We ran ωB97M-V//r2SCAN+rVV10 on the ligand transfer F* + BCl3 → Cl* + BFCl2, which hands Cl to a top Hf atom (originally bonded to 6 F) on HfF<sub>4</sub>(100) (periodic surface cell, 1.52 nm² in area) (remark: not checked against measurements) and found that its E(most strongly bound state found) − E(separated reactants) is -1.11 eV and its reaction energy from the most strongly bound state found to the separated products is 0.72 eV.